Simulation summary

* hydroxylated α-Al2O3(0001), with 5.1 terminal OH and 5.1 bridging OH per nm², etch step *Al + *OH + HF(g) → *Al-F + H2O(g) (HF turning OH into H2O), 1.37 nm² cell: r2SCAN+rVV10 Bader charge of the reacting Al atom at the transition state 2.59 e, Bader charge of the reacting O atom at the transition state -1.36 e, Bader charge of the reacting F atom at the transition state -0.80 e, Bader charge of the reacting H atom at the transition state 0.68 e